DFT results

## Mo self-diffusion along the Σ9 (114)[1-10] symmetric tilt grain boundary in bcc Mo
r2SCAN results
remark: this method missed its lab check
molybdenum vacancy migration barrier in the [1-10] direction: 1.08 eV
molybdenum vacancy migration barrier in the [22-1] direction: 1.08 eV
energy barrier for migration of molybdenum self-interstitials parallel to [1-10]: 0.51 eV
energy barrier for migration of molybdenum self-interstitials parallel to [22-1]: 0.81 eV